When Ni4B3 on top of 4H-SiC(0001) is calculated with DFT (r2SCAN), the γ_int is 1.76 J/m^2.

We ran DFT (r2SCAN) on TaCr2 on ZnO(0001) and found that its γ_int is -2.10 J/m^2.

We ran DFT (r2SCAN) on LaZn4 on top of β-Ga2O3(100) and found that its γ_int is -1.82 J/m^2.

We ran DFT (r2SCAN) on YRh5 on top of AlGaN2(10-10) and found that its γ_int is 0.44 J/m^2.

When Nb on top of BP(110) is calculated with DFT (r2SCAN), the γ_int is 0.44 J/m^2.

We ran DFT (r2SCAN) on Sc5Si3 on Si(110), with segregated F and found that its γ_int is -0.92 J/m^2.

We ran DFT (r2SCAN) on LaPd5 on top of ZnO(0001) and found that its γ_int is -0.60 J/m^2.

When LaSi on top of Si(001), with interfacial Bi is calculated with DFT (r2SCAN), the γ_int is 0.57 J/m^2.

We ran DFT (r2SCAN) on Hf4CuSi4 on top of 3C-SiC(110) and found that its γ_int is 1.60 J/m^2.

We ran DFT (r2SCAN) on Ti3SiC2 on AlGaN2(000-1) and found that its γ_int is -1.23 J/m^2.

When MoRh3 on top of ZnS(001) is calculated with DFT (r2SCAN), the γ_int is 1.49 J/m^2.

When ReSi on top of Si(110) is calculated with DFT (r2SCAN), the γ_int is 1.27 J/m^2.

We ran DFT (r2SCAN) on Pd2Ge on top of CdTe(110) and found that its γ_int is 0.77 J/m^2.

We ran DFT (r2SCAN) on GdSi on top of Si(110), with interfacial Al and found that its γ_int is 0.89 J/m^2.

We ran DFT (r2SCAN) on Cr3Ga on top of Si(001) and found that its γ_int is 1.30 J/m^2.

We ran DFT (r2SCAN) on LaOs2 on top of ZnO(0001) and found that its γ_int is -4.59 J/m^2.

We ran DFT (r2SCAN) on C49-TiSi2 on 6H-SiC(000-1) and found that its γ_int is 1.69 J/m^2.

We ran DFT (r2SCAN) on CoSi on top of Si(111) and found that its γ_int is 1.52 J/m^2.

When VSi2 on top of Si(110), with interfacial S is calculated with DFT (r2SCAN), the γ_int is 1.22 J/m^2.

When ErAu on top of AlP(001) is calculated with DFT (r2SCAN), the γ_int is 0.15 J/m^2.

When TiB2 on top of β-Ga2O3(-201) is calculated with DFT (r2SCAN), the γ_int is -1.48 J/m^2.

We ran DFT (r2SCAN) on ZrNi2Si2 on top of 4H-SiC(0001) and found that its γ_int is 1.44 J/m^2.

When Sr on top of AlP(110) is calculated with DFT (r2SCAN), the γ_int is -0.93 J/m^2.

We ran DFT (r2SCAN) on OsB2 on ZnO(000-1) and found that its γ_int is 0.87 J/m^2.

We ran DFT (r2SCAN) on LaIr5 on top of Ge(110) and found that its γ_int is -1.19 J/m^2.

We ran DFT (r2SCAN) on TaPd2 on top of β-Ga2O3(100) and found that its γ_int is 0.28 J/m^2.

We ran DFT (r2SCAN) on Tm on top of Ga2AsSb(110) and found that its γ_int is -3.14 J/m^2.

We ran DFT (r2SCAN) on PtSi on top of InGaAs2(001) and found that its γ_int is 0.80 J/m^2.

When Zr2Cu on top of H-terminated diamond(110) is calculated with DFT (r2SCAN), the γ_int is 0.80 J/m^2.

When Mg2La on top of 3C-SiC(001) is calculated with DFT (r2SCAN), the γ_int is 1.28 J/m^2.

When Rh3Se8 on top of AlAs(001) is calculated with DFT (r2SCAN), the γ_int is -0.14 J/m^2.

We ran DFT (r2SCAN) on LaC2 on top of Ge(001) and found that its γ_int is -0.21 J/m^2.